{"formula": "Ni3Bi4", "sg": "#12", "xc": "DFT-r2SCAN", "interband part of Im ε(ω) at a photon energy of 0.5 eV": 98, "interband part of Im ε(ω) at a photon energy of 0.75 eV": 67, "interband part of Im ε(ω) at a photon energy of 1 eV": 52, "interband part of Im ε(ω) at a photon energy of 1.25 eV": 37, "interband part of Im ε(ω) at a photon energy of 1.5 eV": 26, "interband part of Im ε(ω) at a photon energy of 2 eV": 20}
{"formula": "LaFeCo3B", "sg": "#191", "xc": "DFT-r2SCAN", "interband part of Im ε(ω) at a photon energy of 3 eV": 17, "interband part of Im ε(ω) at a photon energy of 5 eV": 8.4}
{"formula": "SrIr4Si2", "sg": "#136", "xc": "DFT-r2SCAN", "interband part of Im ε(ω) at a photon energy of 0.5 eV": 36, "interband part of Im ε(ω) at a photon energy of 0.75 eV": 23, "interband part of Im ε(ω) at a photon energy of 1 eV": 24, "interband part of Im ε(ω) at a photon energy of 1.25 eV": 24, "interband part of Im ε(ω) at a photon energy of 1.5 eV": 21, "interband part of Im ε(ω) at a photon energy of 2 eV": 21}
{"formula": "Ca2Mg", "sg": "Cmcm", "xc": "DFT-r2SCAN", "interband part of Im ε(ω) at a photon energy of 3 eV": 3.3, "interband part of Im ε(ω) at a photon energy of 5 eV": 2.5}
{"formula": "La2ScNiRh2Sn3", "sg": "#38", "xc": "DFT-r2SCAN", "interband part of Im ε(ω) at a photon energy of 3 eV": 16, "interband part of Im ε(ω) at a photon energy of 5 eV": 9.3}
{"formula": "Mg6Pd10Ag", "sg": "#162", "xc": "DFT-r2SCAN", "interband part of Im ε(ω) at a photon energy of 3 eV": 9.0, "interband part of Im ε(ω) at a photon energy of 5 eV": 4.3}
{"formula": "La4Ni3Sb8", "sg": "I-42m", "xc": "r2SCAN+rVV10", "interband part of Im ε(ω) at a photon energy of 3 eV": 10, "interband part of Im ε(ω) at a photon energy of 5 eV": 9.3}
{"formula": "LiSc2MgHg4", "sg": "#166", "xc": "DFT-r2SCAN", "interband part of Im ε(ω) at a photon energy of 3 eV": 17, "interband part of Im ε(ω) at a photon energy of 5 eV": 4.2}
{"formula": "Zr5Sn3P", "sg": "#193", "xc": "DFT-r2SCAN", "interband part of Im ε(ω) at a photon energy of 0.5 eV": 36, "interband part of Im ε(ω) at a photon energy of 0.75 eV": 30, "interband part of Im ε(ω) at a photon energy of 1 eV": 30, "interband part of Im ε(ω) at a photon energy of 1.25 eV": 21, "interband part of Im ε(ω) at a photon energy of 1.5 eV": 21, "interband part of Im ε(ω) at a photon energy of 2 eV": 22}
{"formula": "Pt2RhSe6", "sg": "C2/m", "xc": "r2SCAN+rVV10", "interband part of Im ε(ω) at a photon energy of 0.5 eV": 9.1, "interband part of Im ε(ω) at a photon energy of 0.75 eV": 17, "interband part of Im ε(ω) at a photon energy of 1 eV": 31, "interband part of Im ε(ω) at a photon energy of 1.25 eV": 24, "interband part of Im ε(ω) at a photon energy of 1.5 eV": 19, "interband part of Im ε(ω) at a photon energy of 2 eV": 20}
{"formula": "Sr2Au3Ga4Bi", "sg": "#115", "xc": "DFT-r2SCAN", "interband part of Im ε(ω) at a photon energy of 3 eV": 13, "interband part of Im ε(ω) at a photon energy of 5 eV": 5.2}
{"formula": "Mg2Ga2Al3", "sg": "#12", "xc": "DFT-r2SCAN", "interband part of Im ε(ω) at a photon energy of 0.5 eV": 44, "interband part of Im ε(ω) at a photon energy of 0.75 eV": 45, "interband part of Im ε(ω) at a photon energy of 1 eV": 45, "interband part of Im ε(ω) at a photon energy of 1.25 eV": 70, "interband part of Im ε(ω) at a photon energy of 1.5 eV": 67, "interband part of Im ε(ω) at a photon energy of 2 eV": 45}
{"formula": "V2MnFe", "sg": "P4/mmm", "xc": "DFT-r2SCAN", "interband part of Im ε(ω) at a photon energy of 3 eV": 20, "interband part of Im ε(ω) at a photon energy of 5 eV": 9.8}
{"formula": "Ti2FeCoPt2Al2", "sg": "#115", "xc": "DFT-r2SCAN", "interband part of Im ε(ω) at a photon energy of 3 eV": 20, "interband part of Im ε(ω) at a photon energy of 5 eV": 9.4}
{"formula": "BaAu12", "sg": "#139", "xc": "DFT-r2SCAN", "interband part of Im ε(ω) at a photon energy of 0.5 eV": 93, "interband part of Im ε(ω) at a photon energy of 0.75 eV": 57, "interband part of Im ε(ω) at a photon energy of 1 eV": 41, "interband part of Im ε(ω) at a photon energy of 1.25 eV": 32, "interband part of Im ε(ω) at a photon energy of 1.5 eV": 20, "interband part of Im ε(ω) at a photon energy of 2 eV": 11}
{"formula": "La2Ni4SnAs3", "sg": "#115", "xc": "DFT-r2SCAN", "interband part of Im ε(ω) at a photon energy of 3 eV": 9.7, "interband part of Im ε(ω) at a photon energy of 5 eV": 7.9}
{"formula": "CaYPdZn", "sg": "#38", "xc": "DFT-r2SCAN", "interband part of Im ε(ω) at a photon energy of 0.5 eV": 67, "interband part of Im ε(ω) at a photon energy of 0.75 eV": 73, "interband part of Im ε(ω) at a photon energy of 1 eV": 52, "interband part of Im ε(ω) at a photon energy of 1.25 eV": 29, "interband part of Im ε(ω) at a photon energy of 1.5 eV": 20, "interband part of Im ε(ω) at a photon energy of 2 eV": 10}
{"formula": "Fe2AlB2", "sg": "#127", "xc": "DFT-r2SCAN", "interband part of Im ε(ω) at a photon energy of 3 eV": 15, "interband part of Im ε(ω) at a photon energy of 5 eV": 11}
{"formula": "Y2Ga2Al", "sg": "Immm", "xc": "DFT-r2SCAN", "interband part of Im ε(ω) at a photon energy of 3 eV": 11, "interband part of Im ε(ω) at a photon energy of 5 eV": 7.8}
{"formula": "Sc5AgZn4", "sg": "#123", "xc": "DFT-r2SCAN", "interband part of Im ε(ω) at a photon energy of 0.5 eV": 33, "interband part of Im ε(ω) at a photon energy of 0.75 eV": 17, "interband part of Im ε(ω) at a photon energy of 1 eV": 11, "interband part of Im ε(ω) at a photon energy of 1.25 eV": 16, "interband part of Im ε(ω) at a photon energy of 1.5 eV": 19, "interband part of Im ε(ω) at a photon energy of 2 eV": 14}
{"formula": "Rb2NiBr6", "sg": "#225", "xc": "r2SCAN+U+rVV10", "interband part of Im ε(ω) at a photon energy of 0.5 eV": 19, "interband part of Im ε(ω) at a photon energy of 0.75 eV": 17, "interband part of Im ε(ω) at a photon energy of 1 eV": 5.6, "interband part of Im ε(ω) at a photon energy of 1.25 eV": 1.2, "interband part of Im ε(ω) at a photon energy of 1.5 eV": 0.74, "interband part of Im ε(ω) at a photon energy of 2 eV": 0.69}
{"formula": "Ca2Zn3Al4Sn", "sg": "P-4m2", "xc": "DFT-r2SCAN", "interband part of Im ε(ω) at a photon energy of 3 eV": 20, "interband part of Im ε(ω) at a photon energy of 5 eV": 5.1}
{"formula": "Y4Ni3In16", "sg": "#123", "xc": "DFT-r2SCAN", "interband part of Im ε(ω) at a photon energy of 0.5 eV": 82, "interband part of Im ε(ω) at a photon energy of 0.75 eV": 59, "interband part of Im ε(ω) at a photon energy of 1 eV": 42, "interband part of Im ε(ω) at a photon energy of 1.25 eV": 39, "interband part of Im ε(ω) at a photon energy of 1.5 eV": 36, "interband part of Im ε(ω) at a photon energy of 2 eV": 31}
{"formula": "GaSn", "sg": "#59", "xc": "DFT-r2SCAN", "interband part of Im ε(ω) at a photon energy of 0.5 eV": 82, "interband part of Im ε(ω) at a photon energy of 0.75 eV": 60, "interband part of Im ε(ω) at a photon energy of 1 eV": 48, "interband part of Im ε(ω) at a photon energy of 1.25 eV": 59, "interband part of Im ε(ω) at a photon energy of 1.5 eV": 68, "interband part of Im ε(ω) at a photon energy of 2 eV": 34}